[hybrid DFT (HSE06)] CaF2 (Fm-3m), P on Ca's site: emission width at 300 K (hole capture at charge 0) = 0.99 eV
[hybrid DFT (HSE06)] cristobalite-like GeSe2 (I-42d), C on Se's site: emission width at 300 K (hole capture at charge -2) = 0.35 eV
[DD-RSH-CAM] cubic In3AlAs4 (P-43m), Ge-on-As substitution (Ge_As), atomically ordered alloy (remark: not converged with the cell's size; this method missed its lab check on levels): emission width at 300 K (electron capture at charge 0) = 0.26 eV
[hybrid DFT (HSE06)] rhombohedral yttrium oxyfluoride, Ta-on-Y substitution (Ta_Y): emission width at 300 K (hole capture at charge +1) = 0.77 eV